optPBE-vdW run on intermetallic TaWMo2Co12 [P-6m2], biaxially strained by +2% in the (0001) plane finished: magnetization M = 0.22 μ_B/atom
r2SCAN-L run on TiAu2Ga [P4/mmm] finished: magnetization M = 0.24 μ_B/atom
DFT (PBEsol) run on CdNiO2 [Pmmm], on the lattice of MgNiO2 finished: magnetization M = 0.00 μ_B/atom
HSE06 hybrid DFT run on V2MoSe4Te2 [P-6m2] finished: magnetization M = 0.24 μ_B/atom